DFT results

Q: What does HSE06 hybrid DFT give for a defect pair of a zinc-on-gallium substitution and a vacancy on the phosphorus sublattice in 3C-GaP (charge +1, spin 1/2, about C3v symmetry, nucleus: P with 4 Ga at 2.36 Å, 5.79 Å from the atom with the most spin, mean of 6 alike) (remark: this charge is never the stable one; the isotropic part lacks core polarization)?
A: The eigenvalue of A(³¹P) closest to zero is 14.4 MHz, the median-magnitude eigenvalue of A(³¹P) is 15.1 MHz and the ³¹P principal hyperfine coupling constant (largest in magnitude) is 18.6 MHz.